(10-10) Nb3V3Pt2 surface (R32), 10.1 Å thick film
functional: MACE-MPA-0 (machine-learned potential)
surface formation energy: 2.3 J m-2

(110) Y4RuPt3 surface (P4/mmm), 7.3 Å thick film
functional: PET-OMat-S (machine-learned potential)
surface formation energy: 1.1 J m-2

(100) PdAuAg4 surface (C2/m), 12.8 Å thick film
functional: PET-OMat-S (machine-learned potential)
surface formation energy: 0.9 J m-2

(010) CdHg2Te3 surface (Cc), 13.8 Å thick film
functional: PBEsol+D3
remark: doubtful: it includes the strain energy of another functional's geometry
surface formation energy: 0.4 J m-2

Ti5MoCu2 (I4/mmm), (100) surface, 6.7 Å film
functional: EAM (force field)
surface formation energy: 1.6 J m-2

(110) SrLa2Ag surface (P4mm), 10.6 Å thick film
functional: HSE03
remark: doubtful: it includes the strain energy of another functional's geometry
surface formation energy: 0.6 J m-2

(001) Mg3WN3 surface (Cmcm), 8.9 Å thick film
functional: vdW-DF-cx
remark: doubtful: it includes the strain energy of another functional's geometry
surface formation energy: 1.3 J m-2

(100) HfZrGa2 surface (I-4m2), 9.6 Å thick film
functional: optB88-vdW
remark: doubtful: it includes the strain energy of another functional's geometry
surface formation energy: 2.1 J m-2